Calculated properties

LiAlSe2 (Aem2) was studied in SCAN, where its electron effective mass m* equals 0.34 m₀.
C50H48N6O2 (P-1, no. 2) was studied in rVV10 (remark: doubtful), where its electron effective mass m* equals 1.48 m₀.
Within DFT-PBEsol, cobalt indium sulfide (CoIn2S4) (I-4, no. 82) is found to have an electron effective mass m* of 0.86 m₀.
Li2MnSiSe4 (I-42m) (+2.25% biaxial strain in the (001) plane) was studied in DFT-PBEsol, where its electron effective mass m* equals 1.44 m₀.
cubic cesium manganese chloride was studied in GAM, where its electron effective mass m* equals 1.02 m₀.
Within GLLB-SC, Cl1 S1 Y1 (Pmmn, no. 59) (remark: doubtful) is found to have an electron effective mass m* of 1.54 m₀.
cubic double perovskite barium zinc tungstate (on the lattice of Sr2ZnWO6) was studied in AM05, where its electron effective mass m* equals 1.41 m₀.
Within SCAN+rVV10, silver thiogallate (P3m1, no. 156) (-1.5% uniaxial strain along [11-20]) (remark: doubtful: the cells may differ in a second way, such as a distortion that only some of them made, so their differences needn't come from the stated change) is found to have an electron effective mass m* of 0.46 m₀.
Al1 P1 S1 Si1 (P3m1, no. 156) was studied in LDA+SOC, where its electron effective mass m* equals 0.56 m₀.
Within DFT-PBEsol, Al4 As3 Ga4 P5 (Pmm2, no. 25) (remark: doubtful) is found to have an electron effective mass m* of 0.25 m₀.
WTe2 (P-6m2) was studied in rev-vdW-DF2, where its electron effective mass m* equals 0.46 m₀.
NaP3O4Br2 (Amm2) was studied in DFT (r2SCAN), where its electron effective mass m* equals 0.39 m₀.
Within DFT-PBEsol, α-B2O3 (P3121) (+3% uniaxial strain along [0001], other dimensions held) is found to have an electron effective mass m* of 1.58 m₀.
Na2 S1 Se3 Ta2 (P3m1, no. 156) was studied in DFT-PBEsol, where its electron effective mass m* equals 0.46 m₀.
Within HLE17, C2 Ga1 In1 O2 Y2 (P3m1, no. 156) is found to have an electron effective mass m* of 0.75 m₀.
Within LAK, hexagonal tungsten(VI) oxide (P6/mmm, no. 191) (+1% biaxial strain in the (11-20) plane) is found to have an electron effective mass m* of 0.31 m₀. In experiments on unstrained WO3 (P21/c), the electron mass is 0.9 m_e (298 K, approximate value).